Simulation summary

r2SCAN+rVV10 predicts that CuPd(110) on MgCO3(10−14) (calcite structure) has an interfacial distance of 2.26 Å.
r2SCAN with HSE06 band edges predicts that a film of Ti3Cu4 on InP(100) (remark: this method failed its lab check) has a Schottky barrier to the conduction band of 0.09 eV and a Schottky barrier to the valence band of 1.25 eV.
r2SCAN+rVV10 with HSE06 band edges predicts that Fm-3m CaSe(100) on Imma Zn2SnO4(010) [spinel (110)] has a valence-band edge of CaSe above that of Zn2SnO4 of 1.61 eV and a conduction-band edge of CaSe above that of Zn2SnO4 of 1.64 eV.
r2SCAN+rVV10 predicts that ZrTe2(0001) (P-3m1) on InSe(0001) (P63/mmc) (remark: this method failed a lab check: work of separation) has an ideal work of separation (W_sep) of 0.29 J m-2.
r2SCAN+rVV10 gives Pt2Si(112) (I4/mmm) on LaZn5(10-10) (P6/mmm) an ideal work of separation (W_sep) of 3.70 J m-2, a shortest interatomic distance across the interface of 2.59 Å and a work function difference (Pt2Si minus LaZn5) of 1.21 eV.
r2SCAN+rVV10 with HSE06 band edges gives Os(0001) deposited on Ca-terminated CaTiO3(010) a Schottky barrier to the conduction band of 1.66 eV.
r2SCAN+rVV10 with HSE06 band edges predicts that a HfB2(11-20) (P6/mmm) contact on HfZrO4(101) (P-1) [baddeleyite (-101)] (remark: this method failed a lab check: a barrier's change between two metals on one substrate) has a Schottky barrier to the conduction band of 1.19 eV and a Schottky barrier to the valence band of 4.18 eV.
r2SCAN with HSE06 band edges predicts that a film of CoSi2 on CdS(10-10) (remark: this method failed a lab check: a barrier's change between two contacts on one III–V crystal; this method failed a lab check: a barrier's change between two nitrides or other such compounds on Si or Ge) has a Schottky barrier to the conduction band of 0.32 eV and a Schottky barrier to the valence band of 1.84 eV.
DFT-HSE06 gives ZnSnSb2(100) (I-42d) on CdZnTe2(001) (P-4m2) [zincblende (100)], fit 3 (remark: not checked against measurements) a valence-band edge of ZnSnSb2 above that of CdZnTe2 of 0.57 eV and a conduction-band edge of ZnSnSb2 above that of CdZnTe2 of -0.60 eV.
r2SCAN+rVV10 with HSE06 band edges gives monolayer BiOI on PtTe2 (remark: this method failed a lab check: a barrier's change between two contacts, against spectra) a Schottky barrier to the valence band of 2.287 eV.
HSE06+SOC predicts that the GaAsSb (Sb fraction 0.4375)/GaAsSb (Sb fraction 0.625) heterojunction, coherently strained to (001)-oriented GaAs0.5625Sb0.4375 has a conduction-band edge of GaAs0.375Sb0.625 above that of GaAs0.5625Sb0.4375 of 0.107 eV, a valence-band edge of GaAs0.5625Sb0.4375 above that of GaAs0.375Sb0.625 of -0.199 eV, a computed band gap of GaAs0.5625Sb0.4375 of 0.758 eV and a computed band gap of GaAs0.375Sb0.625 of 0.666 eV.
r2SCAN+rVV10 with HSE06 band edges gives Ia-3 Mg3P2(100) on I-42d AgGaSe2(101) a valence-band edge of Mg3P2 above that of AgGaSe2 of -0.24 eV and a conduction-band edge of Mg3P2 above that of AgGaSe2 of 0.60 eV.
r2SCAN+rVV10 gives Fd-3m Ge(100) on P-4m2 CdZnTe2(001) [zincblende (100)] an ideal work of separation (W_sep) of 0.92 J m-2, a shortest interatomic distance across the interface of 2.38 Å and a dipole potential step across the interface of 0.25 eV.
r2SCAN+rVV10 predicts that P4/mbm Hf3Ge2(110) on R-3 ZnTiO3(10-14) has a shortest interatomic distance across the interface of 1.99 Å and a dipole potential step across the interface of 0.02 eV.
r2SCAN+rVV10 with HSE06 band edges gives GaN(10-10) (P63mc) on ZrO2(111) (Fm-3m) a valence-band edge of GaN above that of ZrO2 of 1.54 eV and a conduction-band edge of GaN above that of ZrO2 of -0.26 eV. As measured, the interface of GaN with ZrO2 has a valence band offset of 1 eV (GaN's edge is the higher, film, ZrO2 by atomic layer deposition, XPS) and a conduction band offset of 1.2 eV (ZrO2's edge is the higher, film, ZrO2 by atomic layer deposition, XPS).
r2SCAN+rVV10 with HSE06 band edges gives a TiAl(101) (P4/mmm) contact on LaTaO4(001) (P21/c) (remark: this method failed a lab check: a barrier's change between two metals on one substrate) a Schottky barrier to the conduction band of 1.05 eV and a Schottky barrier to the valence band of 3.95 eV.
r2SCAN with HSE06 band edges predicts that a film of PtSi on Si(100), with interfacial Ge (remark: this method failed its lab check) has a Schottky barrier to the conduction band of 0.83 eV and a Schottky barrier to the valence band of 0.29 eV.
r2SCAN+rVV10 predicts that CuZn(110) deposited on baddeleyite-structured ZrO2(−111) has an interfacial distance of 1.69 Å.
DFT-r2SCAN gives a film of PdH on ZnO(000-1) an interfacial energy per unit area (γ_int) of 0.56 J m-2.
r2SCAN+rVV10 with HSE06 band edges gives GaN(10-10) (P63mc) on AlN(10-10) (P63mc) a valence-band edge of GaN above that of AlN of 0.79 eV and a conduction-band edge of GaN above that of AlN of -1.66 eV. When the interface of AlN with GaN is measured, the valence band offset is 0.6 eV (GaN's edge is the higher, film, GaN/AlN order, SiC or Al2O3 substrate, XPS). When the interface of AlN with GaN (zincblende) is measured, the conduction band offset is 1.4 eV (in size, at Gamma point).
r2SCAN+rVV10 with HSE06 band edges predicts that Cmc21 WP2(010) on I-42d MgSiAs2(100) (remark: this method failed a lab check: a barrier's change between two metals on one substrate) has a Schottky barrier to the conduction band of 0.98 eV and a Schottky barrier to the valence band of 0.78 eV.
a dielectric-dependent hybrid+SOC predicts that the La0.5Bi0.5ScO3/SrHfO3 heterojunction, coherently strained to (001)-oriented KTa0.25Sb0.75O3 (remark: this method failed a lab check: barrier for electrons) has a conduction-band edge of SrHfO3 above that of La0.5Bi0.5ScO3 of 1.130 eV.
DFT-r2SCAN gives a film of TaSi2 on CdS(000-1) an interfacial energy per unit area (γ_int) of 1.59 J m-2.
r2SCAN with HSE06 band edges gives a film of MgB2 on diamond(100) (remark: this method failed its lab check) a Schottky barrier to the conduction band of 4.88 eV and a Schottky barrier to the valence band of 0.41 eV.